Calculations on Ag3In3Bi2 (Pm) (at 6 GPa) with r2SCAN meta-GGA yield a density of electronic states g(E) within roughly 0.2 eV on either side of the Fermi level of 0.340 states/eV per atom.

With DFT-LDA, we obtain for a sheet of phosphorus (P) an EA of 4.61 eV.